First-principles data

ZrSeTe (space group No. 156), freestanding sheet, 1L; r2SCAN+D3(BJ); electron affinity: 4.9 eV
Zr3RhCu2 (space group Cmmm), (100) surface, 4.5 Å film; PBEsol; mean distance to the nearest neighbour: 2.610 Å; distance between the film's outermost nuclei: 2.619 Å; shortest distance between two atoms: 2.560 Å
SiSe2 (space group Ibam), neutral Si vacancy, 36-atom cell, Se-rich; BLYP+D3(BJ) (remark: doubtful: it includes the strain energy of another functional's geometry); defect formation energy: 2.2 eV
orthorhombic nickel monosilicide(001) surface (space group No. 62), film thickness 8.3 Å; PBEsol; density of states within about 0.2 eV of the Fermi level: 0.470 states/eV per atom
boron nitride (space group No. 42), freestanding sheet, 3-layer stack; non-SCC DFTB+LJ (tight binding); hole mass (harmonic mean over directions): 0.652 m_e
TiNbGe2Si2(100) surface (space group No. 5), film thickness 4.3 Å; PBE; surface energy: 1.4 J/m²
RbZn4As3 (space group P4/mmm), neutral As vacancy (4-fold site), 32-atom cell, from the pure elements; MACE-MPA-0 (machine-learned potential); defect formation energy: 1.5 eV
CoNiGeSi (space group Pmc21); PBEsol (remark: doubtful: it includes the strain energy of another functional's geometry); energy of formation: -0.5 eV per atom
AsGaSe2Te (space group No. 8), freestanding sheet, 1L; HSE06 (remark: doubtful); ionization potential: 5.6 eV
KRbWCl6 (space group No. 216), Bi_{W}, substituted fraction x = 1/4; AM05 (remark: doubtful: it includes the strain energy of another functional's geometry); substitution energy: -1.1 eV
BiSbSTe2 (space group No. 160), freestanding sheet, 3-layer stack; PBE+D3(BJ); cleavage energy: 0.5 J/m²
AlB2-type yttrium diboride(11-20) surface, film thickness 6.5 Å; PET-OMat-S (machine-learned potential); surface energy: 1.8 J/m²
CrB-type nickel monoboride(001) surface, film thickness 5.9 Å; PBEsol; surface energy: 2.8 J/m²
WZ gallium monoarsenide(10-10) surface, film thickness 3.4 Å; PET-OMAD-S+D3(BJ) (machine-learned potential); surface energy: 0.7 J/m² [measured: GaAs (zinc-blende, F-43m): surface energy = 0.86 J/m² ((110) face)]
W3MoSi8 (space group No. 65); PBE; volume: 14 Å³ per atom
Ti2PBr (space group P-6m2); SevenNet-l3i5 (machine-learned potential) (remark: doubtful: it relaxed to a cell whose proportions differ from the given one's by over 8%); lowest optical phonon at the zone centre (negative if imaginary): 188.8 cm⁻¹